Relaxed structures from a DFT study of the gas-phase ligand exchange AlH2(C2H5) + BH3 → AlH3 + BH2CH2CH3

They can include metastable forms and fragments. Learned potentials proposed many of the starting structures.

The reactants' complex (1 Al, 1 B, 2 C and 10 H atoms, singlet), relaxed in ωB97X-D3(BJ):
14
pbc="F F F"
Al -1.125 0.077 0.595
C -0.543 -1.082 -0.851
H -0.707 -2.129 -0.533
H -1.238 -0.94 -1.7
C 0.91 -0.884 -1.311
H 1.623 -1.056 -0.489
H 1.086 0.144 -1.668
H 1.183 -1.568 -2.131
H -0.501 1.712 0.415
H -2.547 0.113 1.277
B 0.312 1.505 1.384
H -0.008 2.241 2.275
H 1.422 1.561 0.935
H 0.133 0.307 1.802
